Simulation summary

| Crystal | System | Theory | Remark | Result |
|---|---|---|---|---|
| a-HfO2 (F coverage: 6.7 nm⁻²) | reaction F* + RuO4 → RuO4F* (bound by one of its O in the place of that F), 1.19 nm² cell, gas at 10 Pa | transition-state theory on HSE06-D3(BJ)//r²SCAN+rVV10 | r2SCAN+rVV10 missed its lab check on sticking probabilities; one patch of a glass that a learned potential made; the slab has a lower form | activation energy of the reaction from the adsorbed state, from the local Arrhenius slope at 250 °C 1.68 eV; log10 k_fwd (k_fwd in s⁻¹, adsorbed reactant) at 250 °C -4.4; log kb (base 10, backward reaction, s⁻¹) at 250 °C 9.6; log10 of the site-normalized forward reaction rate in s⁻¹ at 250 °C, treating the reaction as irreversible -8.4 |
| SiOCH model surface of methylated a-SiO2 (2.8 Si-CH3/nm², 1.4 OH/nm²) | reaction C2H3O2* + NH3 → AcOH + NH2* at a full inhibitor layer of acetic acid (bound by AcOH + OH* → C2H3O2* + H2O; 0.7 per nm²), 1.45 nm² cell, gas at 10 Pa | transition-state theory on optB88-vdW//r²SCAN+rVV10 | r2SCAN+rVV10 missed its lab check on layers' densities and losses; one patch of a glass that a learned potential made; the slab may have a lower form | activation energy of the reaction from the adsorbed state, from the local Arrhenius slope at 250 °C 0.53 eV; log10 k_fwd (k_fwd in s⁻¹, adsorbed reactant) at 250 °C 7.3; log kb (base 10, backward reaction, s⁻¹) at 250 °C 8.6; log10 k in s⁻¹ for the product desorption step at 250 °C 12.7; log10 of the reactive sticking probability at 250 °C -7.1 |
| Cu2O(100) slab with 5.6 bridge-bonded OH per nm² (native Cu oxide model) | reaction [C5H7O2]* + HfCl4 → Cl* + [C5H7O2]HfCl3* at a full inhibitor layer of acetylacetone (enol) (bound by Hacac + OH* → C5H7O2* + H2O; 2.8 per nm²), 1.43 nm² cell, gas at 10 Pa | transition-state theory on optB88-vdW//r²SCAN+rVV10 | not checked against measurements; from a constrained structure, not a true saddle; with estimated vibrations | activation energy of the reaction from the adsorbed state, from the local Arrhenius slope at 250 °C 0.35 eV; log10 k_fwd (k_fwd in s⁻¹, adsorbed reactant) at 250 °C 8.6; log10 of the site-normalized forward reaction rate in s⁻¹ at 250 °C, treating the reaction as irreversible -0.5 |
| a-Al2O3 (7.2 OH/nm²) | reaction [C2H3O2]* + MoCl5 → Cl* + [C2H3O2]MoCl4* at a full inhibitor layer of acetic acid (bound by AcOH + OH* → C2H3O2* + H2O; 5.4 per nm²), 1.11 nm² cell, gas at 10 Pa | transition-state theory on r²SCAN+rVV10 | not checked against measurements; an unconfirmed saddle; one patch of a glass that a learned potential made; other bonds change too; the reference layer relaxed to a lower form; the slab has a lower form; with estimated vibrations | activation energy of the reaction from the adsorbed state, from the local Arrhenius slope at 400 °C 2.31 eV; log10(A / s⁻¹) for the reaction from the adsorbed state at 400 °C 13.2; log10 k_fwd (k_fwd in s⁻¹, adsorbed reactant) at 400 °C -4.1; log kb (base 10, backward reaction, s⁻¹) at 400 °C 3.9; log10 of the site-normalized forward reaction rate in s⁻¹ at 400 °C, treating the reaction as irreversible -10.5 |
| β-Si3N4(0001) with mixed OH/NH termination (6.0 and 6.0 groups per nm², respectively) | reaction O-H* + HfCp(OMe)3 → O-Hf(C5H5)(OMe)2* + MeOH (HfCp(OMe)3 = (cyclopentadienyl)trimethoxohafnium), 1.50 nm² cell, gas at 10 Pa | transition-state theory on ωB97M-V//r²SCAN+rVV10 | r2SCAN+rVV10 missed its lab check on sticking probabilities; the slab has a lower form | activation energy of the reaction from the adsorbed state, from the local Arrhenius slope at 250 °C 0.27 eV; log10 k_fwd (k_fwd in s⁻¹, adsorbed reactant) at 250 °C 10.5; log kb (base 10, backward reaction, s⁻¹) at 250 °C 6.1; log10 of the reactive sticking probability at 250 °C -0.1 |
| clean Ru(0001) | reaction Ta(NtBu)(NMe2)3 → Ta(NtBu)(NMe2)2* + NMe2* (Ta(NtBu)(NMe2)3 = (tert-butylimido)tris(dimethylamido)tantalum) at a full inhibitor layer of aniline (bound by aniline → C6H6N* + ½ H2; 1.9 per nm²), less one molecule per cell,, 1.57 nm² cell, gas at 10 Pa | transition-state theory on r²SCAN+rVV10 | not checked against measurements; with estimated vibrations | activation energy of the reaction from the adsorbed state, from the local Arrhenius slope at 250 °C 1.26 eV; log10(A / s⁻¹) for the reaction from the adsorbed state at 250 °C 13.1; log10 k_fwd (k_fwd in s⁻¹, adsorbed reactant) at 250 °C 0.9; log kb (base 10, backward reaction, s⁻¹) at 250 °C 8.5; log10 of the site-normalized forward reaction rate in s⁻¹ at 250 °C, treating the reaction as irreversible 0.9 |
| bare Si(100) slab with buckled Si–Si dimers in p(2×2) periodicity | reaction GeCl4 → GeCl3* + Cl*, 1.18 nm² cell, gas at 10 Pa | transition-state theory on HSE06-D3(BJ)//r²SCAN+rVV10 | r2SCAN+rVV10 missed its lab check on sticking probabilities; a lower path may exist; a lower, reacted state exists | activation energy of the reaction from the adsorbed state, from the local Arrhenius slope at 250 °C 0.12 eV; log10 k_fwd (k_fwd in s⁻¹, adsorbed reactant) at 250 °C 11.1; log kb (base 10, backward reaction, s⁻¹) at 250 °C -15.4; log10 of the reactive sticking probability at 250 °C -0.1 |
| hydroxylated monoclinic ZrO2(-111) facet bearing 4.5 bridging OH groups per square nanometer | reaction O-H* + Ru(EtCp)2 → O-Ru(EtCp)* + EtCpH (Ru(EtCp)2 = bis(ethylcyclopentadienyl)ruthenium) at a full inhibitor layer of (dimethylamino)trimethylsilane (bound by SiMe3(NMe2) + H* → SiC3H9* + C2H7N; 3.0 per nm²), 1.33 nm² cell, gas at 10 Pa | transition-state theory on HSE06-D3(BJ)//r²SCAN+rVV10 | not checked against measurements; from a constrained structure, not a true saddle; with estimated vibrations | activation energy of the reaction from the adsorbed state, from the local Arrhenius slope at 250 °C 6.16 eV; log10 k_fwd (k_fwd in s⁻¹, adsorbed reactant) at 250 °C -46.9; log10 of the reactive sticking probability at 250 °C -59.9 |
| clean Mo(110) | reaction MoCl5 → MoCl4* + Cl* at a full inhibitor layer of imidazole (bound by imidazole → C3H3N2* + ½ H2; 5.9 per nm²), 1.54 nm² cell, gas at 10 Pa | transition-state theory on r²SCAN+rVV10 | not checked against measurements; each molecule is taken to wait as the bound ion; the adsorbed precursor is ionized, so this holds only at about one per cell; with estimated vibrations | activation energy of the reaction from the adsorbed state, from the local Arrhenius slope at 400 °C 1.79 eV; log10(A / s⁻¹) for the reaction from the adsorbed state at 400 °C 12.0; log10 k_fwd (k_fwd in s⁻¹, adsorbed reactant) at 400 °C -1.4; log10 of the site-normalized forward reaction rate in s⁻¹ at 400 °C, treating the reaction as irreversible -1.4 |
| Mo native oxide, modeled as a-MoO3 with 4.1 OH/nm² | reaction O-H* + MoO2Cl2 → O-MoO2Cl* + HCl, 1.46 nm² cell, gas at 10 Pa | transition-state theory on r²SCAN+rVV10 | this method missed its lab check on sticking probabilities; an upper limit; from a constrained structure, not a true saddle; one patch of a glass that a learned potential made; with estimated vibrations | activation energy of the reaction from the adsorbed state, from the local Arrhenius slope at 250 °C 0.96 eV; log10(A / s⁻¹) for the reaction from the adsorbed state at 250 °C 13.2; log10 k_fwd (k_fwd in s⁻¹, adsorbed reactant) at 250 °C 3.9; log10 of the reactive sticking probability at 250 °C -5.7 |
| AlN(0001) surface terminated by NH2 on three quarters of the top Al and by NH3 on the remaining quarter | reaction N-H* + butanal → N-(butanal·H)*, 1.00 nm² cell, gas at 10 Pa | transition-state theory on ωB97M-V//r²SCAN+rVV10 | r2SCAN+rVV10 missed its lab check on sticking probabilities; a lower, reacted state exists; the polar slab has an unscreened field | activation energy of the reaction from the adsorbed state, from the local Arrhenius slope at 250 °C 0.90 eV; log10 k_fwd (k_fwd in s⁻¹, adsorbed reactant) at 250 °C 2.0; log kb (base 10, backward reaction, s⁻¹) at 250 °C 10.4; log10 of the site-normalized forward reaction rate in s⁻¹ at 250 °C, treating the reaction as irreversible -5.8 |
| clean W(110) | reaction Hf(MeCp)2Me(OMe) → C14H19HfO* + H* (by C-H scission; Hf(MeCp)2Me(OMe) = methoxo(methyl)bis(methylcyclopentadienyl)hafnium) at a full inhibitor layer of trimethoxy(propyl)silane (bound by Si(nPr)(OMe)3 → SiC5H13O2* + CH2O* + ½ H2; 2.0 per nm²), 1.48 nm² cell, gas at 10 Pa | transition-state theory on r²SCAN+rVV10 | not checked against measurements; the reference layer relaxed to a lower form; with estimated vibrations | activation energy of the reaction from the adsorbed state, from the local Arrhenius slope at 250 °C 1.71 eV; log10(A / s⁻¹) for the reaction from the adsorbed state at 250 °C 10.7; log10 k_fwd (k_fwd in s⁻¹, adsorbed reactant) at 250 °C -5.8; log10 of the reactive sticking probability at 250 °C -14.9 |
| amorphous WO3 with 4.1 OH per nm² (a model of tungsten's native oxide) | reaction O-H* + HfCp2Cl2 → O-Hf(C5H5)2Cl* + HCl (HfCp2Cl2 = dichlorobis(cyclopentadienyl)hafnium), 1.46 nm² cell, gas at 10 Pa | transition-state theory on HSE06-D3(BJ)//r²SCAN+rVV10 | r2SCAN+rVV10 missed its lab check on sticking probabilities; a lower path may exist; a structure isn't fully relaxed; one patch of a glass that a learned potential made | activation energy of the reaction from the adsorbed state, from the local Arrhenius slope at 250 °C 0.58 eV; log10 k_fwd (k_fwd in s⁻¹, adsorbed reactant) at 250 °C 6.2; log kb (base 10, backward reaction, s⁻¹) at 250 °C 7.5; log10 of the reactive sticking probability at 250 °C -0.8 |
| clean Cu(111) | reaction Ru(EtCp)2 → C14H17Ru* + H* (by C-H scission; Ru(EtCp)2 = bis(ethylcyclopentadienyl)ruthenium) at a full inhibitor layer of iodoethane (bound by EtI → C2H5* + I*; 2.7 per nm²), less one molecule per cell,, 1.48 nm² cell, gas at 10 Pa | transition-state theory on optB88-vdW//r²SCAN+rVV10 | not checked against measurements; an unconfirmed saddle; with estimated vibrations | activation energy of the reaction from the adsorbed state, from the local Arrhenius slope at 250 °C 1.02 eV; log10 k_fwd (k_fwd in s⁻¹, adsorbed reactant) at 250 °C 4.1; log kb (base 10, backward reaction, s⁻¹) at 250 °C 6.2; log10 of the reactive sticking probability at 250 °C -3.4 |
| clean Co(0001) | reaction CoCp2 → C10H9Co* + H* (by C-H scission; CoCp2 = bis(cyclopentadienyl)cobalt) at a full inhibitor layer of bis(dimethylamino)dimethylsilane (bound by SiMe2(NMe2)2 → SiC6H17N2* + ½ H2; 0.7 per nm²), 1.47 nm² cell, gas at 10 Pa | transition-state theory on rev-vdW-DF2//r²SCAN+rVV10 | not checked against measurements; its electronic state is in doubt; with estimated vibrations | activation energy of the reaction from the adsorbed state, from the local Arrhenius slope at 250 °C 0.01 eV; log10 k_fwd (k_fwd in s⁻¹, adsorbed reactant) at 250 °C 11.1; log kb (base 10, backward reaction, s⁻¹) at 250 °C 5.6; log10 of the reactive sticking probability at 250 °C 0.0 |
| bare TiN(100) slab | reaction Ru(tmm)(CO)3 → Ru(tmm)(CO)2* + CO* (Ru(tmm)(CO)3 = tricarbonyl(trimethylenemethane)ruthenium) at a full inhibitor layer of N,N-dimethylaniline (bound by PhNMe2 → C8H10N* + ½ H2; 2.2 per nm²), 1.78 nm² cell, gas at 10 Pa | transition-state theory on rev-vdW-DF2//r²SCAN+rVV10 | not checked against measurements; its electronic state is in doubt; with estimated vibrations | activation energy of the reaction from the adsorbed state, from the local Arrhenius slope at 250 °C 2.08 eV; log10 k_fwd (k_fwd in s⁻¹, adsorbed reactant) at 250 °C -8.8; log10 of the site-normalized forward reaction rate in s⁻¹ at 250 °C, treating the reaction as irreversible -18.5 |
| a-TiO2 (4.1 OH/nm²) | reaction O-H* + MoCl5 → O-MoCl4* + HCl at a full inhibitor layer of 3-hexyne (bound by hexyne + H* → C6H11*; 2.7 per nm²), 1.46 nm² cell, gas at 10 Pa | transition-state theory on HSE06-D3(BJ)//r²SCAN+rVV10 | not checked against measurements; from a constrained structure, not a true saddle; one patch of a glass that a learned potential made; with estimated vibrations | activation energy of the reaction from the adsorbed state, from the local Arrhenius slope at 400 °C 0.77 eV; log10 k_fwd (k_fwd in s⁻¹, adsorbed reactant) at 400 °C 7.4; log10 of the reactive sticking probability at 400 °C -2.0 |